Calculated properties

* GeSe₂ in non-crystalline form, one CO2 molecule, one amorphous cell, at the diffusion path's bottleneck, nearest atom 2.13 Å from its center in the gas-free matrix, minimum penetrant–matrix distance O–Se 2.97 Å: PBE0-D3(BJ) on r²SCAN+rVV10 geometries (remark: not checked against measurements; a learned potential made the glass) barrier to permeation (highest point of the easiest path through the glass, relative to the free gas) 0.24 eV, barrier to diffusion (highest point of the easiest path through the glass, relative to the lowest site) 0.69 eV